DFT results

formula; symmetry; system; method; remark; formation enthalpy [eV/atom]
ScAuPd; P4/mmm, tetragonal; -; DFT (PBEsol); -; -0.82
AuSn4P2; C2/m; -; DFT (LDA); doubtful: it includes the strain energy of another functional's geometry; -0.05
Tl₂SnF₆; Fm3̄m, cubic; -; PET-MAD-S 1.6 (machine-learned potential); -; -2.45
BaCaCu4O6; P21/m; -; PBEsol+D3(BJ); doubtful: it includes the strain energy of another functional's geometry; -1.34
PdZn; Pmmn, orthorhombic; -; SevenNet-l3i5 (machine-learned potential); -; -0.46
CaZrN₂; I4₁/amd, tetragonal; -; DFT (PBEsol); -; -1.58
Cd₂Hg₄S₅Se; P3m1, trigonal; -; DFT (r2SCAN); doubtful; -0.39
WMoSi3C5; R3m; -; SCAN+rVV10; doubtful: it includes the strain energy of another functional's geometry; 0.19
BaSb; P6₃/mmc, hexagonal; -; vdW-DF-C09; -; -1.07
In₆AlAs₅Sb₂; R3m, rhombohedral; -; GAM; doubtful: it includes the strain energy of another functional's geometry; 0.02
Pd₂SSe; P4̄m2, tetragonal; -; DFT (PBEsol); -; -0.33
Hf₃In₅; Pmmm, orthorhombic; -; DFT (PBEsol); -; -0.20
Mg₂YAsO₆; R3, rhombohedral; 23% unlike-species pairs, R3 ordering; AM05; doubtful: it includes the strain energy of another functional's geometry; -2.45
TiV₂Ga₃; Cmmm, orthorhombic; -; DFT (r2SCAN); -; -0.36
LaHgGa₂Al₄; P4/mmm, tetragonal; -; DFT (PBEsol); -; -0.27
MnPd₄; P1̄, triclinic; -; DFT (LDA); doubtful: it includes the strain energy of another functional's geometry; -0.05
Pd₂SnSb; Amm2, orthorhombic; -; DFT (PBEsol); -; -0.46
TaPt₆Pb; Cmmm, orthorhombic; Cmmm atomic arrangement; PET-OMat-S (machine-learned potential); -; -0.35
Ge₅SSe₅Te₄; P3m1, trigonal; -; PET-MAD-S 1.6 (machine-learned potential); doubtful: it includes the strain energy of another functional's geometry; -0.03
WMoRuCo₅; P1, triclinic; -; DFT (PBEsol); -; -0.09
CrSn₂; Fddd, orthorhombic; -; hybrid DFT (HSE06); -; 0.50
HfV₃S₅Te₃; P3m1, trigonal; -; MACE-MPA-0 (machine-learned potential); doubtful: it includes the strain energy of another functional's geometry; -0.71
V2PdAuNi8; P-4m2; -; RPA@r²SCAN; doubtful: it includes the strain energy of another functional's geometry; -0.06
Sn₂Si₁₁C; Imm2, orthorhombic; -; PET-OMat-S (machine-learned potential); -; 0.23